Computed values

Formula; Symmetry; Case; Theory; Bandwidth W of the frontier d states [eV]; Largest transfer integral within the frontier d-band manifold [eV]; Energy spread of the frontier d-orbital levels [eV]
Ba2ZrNbO6; Fm-3m, no. 225; bands: r2scan; r2SCAN; 1.92; 0.235; 0.00